Simulation summary

Formula	Space group	System	Method	Result
hexagonal CoTa(10-10) surface	P6_3/mmc, No. 194	8.6 Å thick film	r²SCAN	E_surf 3.07 J/m²
monoclinic Ge5Sn	Cm, No. 8	As(Sn) center, substituted fraction x = 1/6	HSE06	calculated HOMO-LUMO gap 0.000 eV
orthorhombic GeTe2Y3	Immm, No. 71	-	SOGGA	density of electronic states g(E) within roughly 0.2 eV on either side of the Fermi level 0.339 states/eV per atom
orthorhombic Cd2Mg2SeTe3	Amm2, No. 38	-	r²SCAN	isotropic aggregate V_S 1.759 km s⁻¹; θ_D^el 184.1 K
tetragonal Cd2PoS	I-42d, No. 122	-	PBEsol	bulk modulus B 47 GPa
tetragonal AlFeMn(101) surface	P4/nmm, No. 129	10.7 Å thick film	MVS	calculated band gap E_g 0.00 eV
TiTaAlC	P-6m2	Mn substituting for Ti, 1 in 8	HSE06	substitutional energy 2.30 eV
tetragonal B2Ta3	P4/mbm, No. 127	Sc(Ta) center (12-fold site), substituted fraction x = 1/18	r²SCAN	substitutional energy 1.33 eV